First-principles data

α-cristobalite SiO2(101), θ(F) = 4.9 nm⁻², etch step (*O)3SiF + F(g) → (*O)2SiF2 + *O• (F• breaking the Si-O back bond, from the Si side), surface unit cell of 1.63 nm² by transition-state theory on ωB97M-V//r2SCAN+rVV10 with a CCSD(T) cluster correction (remark: this method missed its lab check on barriers; a barrierless path may exist; semilocal DFT tends to lower or remove radicals' barriers) -> log10 of the rate of crossing the barrier in s⁻¹ (from the gas at 1 Torr, per free site, 25 °C) -2.0, log10 of the rate of crossing the barrier in s⁻¹ (from the gas at 1 Torr, per free site, 250 °C) 0.6, log10 of the rate of crossing the barrier in s⁻¹ (from the gas at 1 Torr, per free site, 600 °C) 2.0
AlN(10-10) with adsorbed NH2 (one per top Al) and H (one per top N), reaction N-H* + AlMe2Cl → N-AlMeCl* + CH4 (first ligand exchange), surface cell area 0.93 nm² by transition-state theory on r2SCAN+rVV10 (remark: this method missed its lab check on barriers) -> log10 of the rate of crossing the barrier in s⁻¹ (from the gas at 1 Torr, per free site, 400 °C) 3.3, log10 of the rate constant of crossing the barrier in s⁻¹ (from the adsorbed state, 100 °C) -2.7, log10 of the rate constant of crossing the barrier in s⁻¹ (from the adsorbed state, 200 °C) 0.6, log10 of the rate constant of crossing the barrier in s⁻¹ (from the adsorbed state, 300 °C) 2.7, log10 of the rate constant of crossing the barrier in s⁻¹ (from the adsorbed state, 400 °C) 4.2
clean Si(001)-2×1, reaction SiHCl3(g) → SiCl3* + H* (dissociative adsorption) at neighbouring atoms of two dimers in one row (bare Si and bare Si), 2.36 nm² cell by transition-state theory on HSE06-D3(BJ)//r2SCAN+rVV10 (remark: r2SCAN+rVV10 missed its lab check on barriers; the path was followed in a higher electronic state) -> log10 of the rate of crossing the barrier in s⁻¹ (from the gas at 1 Torr, per free site, 400 °C) 3.5, log10 of the rate of crossing the barrier in s⁻¹ (from the gas at 1 Torr, per free site, 600 °C) 3.1, log10 of the rate of crossing the barrier in s⁻¹ (from the gas at 1 Torr, per free site, 800 °C) 2.9, log10 of the rate of crossing the barrier in s⁻¹ (from the gas at 1 Torr, per free site, 1000 °C) 2.8, log10 of the rate constant of crossing the barrier in s⁻¹ (from the adsorbed state, 400 °C) 10.9, log10 of the rate constant of crossing the barrier in s⁻¹ (from the adsorbed state, 600 °C) 11.2
clean Si(001)-(2×1) with a top layer of Ge, reaction AsH3(g) → AsH2* + H* (dissociative adsorption) at the two atoms of one dimer (bare Ge and bare Ge), surface cell area 2.36 nm² by transition-state theory on r2SCAN+rVV10 (remark: this method missed its lab check on barriers) -> log10 of the rate of crossing the barrier in s⁻¹ (from the gas at 1 Torr, per free site, 400 °C) 3.0, log10 of the rate of crossing the barrier in s⁻¹ (from the gas at 1 Torr, per free site, 600 °C) 2.9, log10 of the rate of crossing the barrier in s⁻¹ (from the gas at 1 Torr, per free site, 800 °C) 2.9, log10 of the rate of crossing the barrier in s⁻¹ (from the gas at 1 Torr, per free site, 1000 °C) 2.9, log10 of the rate constant of crossing the barrier in s⁻¹ (from the adsorbed state, 400 °C) 7.5, log10 of the rate constant of crossing the barrier in s⁻¹ (from the adsorbed state, 600 °C) 8.6
β-Si3N4(0001) with 6.0 NH2 and 6.0 NH per nm², etch step (*N)SiF3 + MeOH(g) → *NH + SiF3(OCH3)(g) (MeOH breaking the last Si-N back bond; once the site has reacted with 2 HF; the site also has a dative bond), 1.50 nm² cell by transition-state theory on r2SCAN+rVV10 (remark: this method missed its lab check on barriers; the reference surface relaxed to a lower form) -> log10 of the rate of crossing the barrier in s⁻¹ (from the gas at 1 Torr, per free site, 25 °C) -5.0, log10 of the rate of crossing the barrier in s⁻¹ (from the gas at 1 Torr, per free site, 250 °C) -2.5, log10 of the rate of crossing the barrier in s⁻¹ (from the gas at 1 Torr, per free site, 600 °C) -1.1, log10 of the rate constant of crossing the barrier in s⁻¹ (from the adsorbed state, 25 °C) -3.5, log10 of the rate constant of crossing the barrier in s⁻¹ (from the adsorbed state, 250 °C) 2.6, log10 of the rate constant of crossing the barrier in s⁻¹ (from the adsorbed state, 600 °C) 5.9
otherwise adsorbate-free GaAs(110) surface, reaction PH3(g) + CH3* → PH2* + CH4(g) (exchange with a surface group; the molecule's H atom bonds to the surface group's C atom, and the rest of the molecule stays on the surface) at a surface Ga atom, H on an adjacent As, 1.35 nm² surface cell by transition-state theory on RPBE//r2SCAN+rVV10 (remark: not checked against measurements) -> log10 of the rate of crossing the barrier in s⁻¹ (from the gas at 1 Torr, per free site, 400 °C) -6.1, log10 of the rate of crossing the barrier in s⁻¹ (from the gas at 1 Torr, per free site, 550 °C) -4.7, log10 of the rate of crossing the barrier in s⁻¹ (from the gas at 1 Torr, per free site, 700 °C) -3.6
H-terminated Ge(111), reaction BCl3(g) + H* → BCl2* + HCl(g) (exchange with a surface group; the two bonds swap partners) at a surface Ge atom, surface cell area 1.25 nm² by transition-state theory on ωB97M-V//r2SCAN+rVV10 (remark: not checked against measurements) -> log10 of the rate of crossing the barrier in s⁻¹ (from the gas at 1 Torr, per free site, 300 °C) -10.2, log10 of the rate of crossing the barrier in s⁻¹ (from the gas at 1 Torr, per free site, 400 °C) -8.3, log10 of the rate of crossing the barrier in s⁻¹ (from the gas at 1 Torr, per free site, 500 °C) -6.9
hydroxyl-terminated α-Al2O3(0001), 15.3 bridging OH per nm², reaction O-SiMe3* + NH3 → O-H* + SiMe3(NH2) (inhibitor's displacement; following O-H* + SiMe3(NMe2) → O-SiMe3* + HNMe2; the grafted Si is bonded to one O of the surface), surface cell area 1.37 nm² by transition-state theory on RPBE//r2SCAN+rVV10 (remark: not checked against measurements) -> log10 of the rate of crossing the barrier in s⁻¹ (from the gas at 1 Torr, per free site, 100 °C) -27.7, log10 of the rate of crossing the barrier in s⁻¹ (from the gas at 1 Torr, per free site, 200 °C) -21.5, log10 of the rate of crossing the barrier in s⁻¹ (from the gas at 1 Torr, per free site, 300 °C) -17.4, log10 of the rate of crossing the barrier in s⁻¹ (from the gas at 1 Torr, per free site, 400 °C) -14.6